DFT results

tetragonal hafnium zirconium oxide HfZr3O8 [No. 115], [001] axis strained uniaxially by +3.6% / GGA-PBE / calculated band gap: 4.2 eV
wurtzite magnesium sulfide [No. 186] / PBE0 / calculated band gap: 5.1 eV
cubic zinc aluminum carbide ZnAlC [No. 216] / r2SCAN+SOC / calculated band gap: 0.0 eV
BaIn4Ga3 [P4/mmm] / GGA-PBE / calculated band gap: 0.0 eV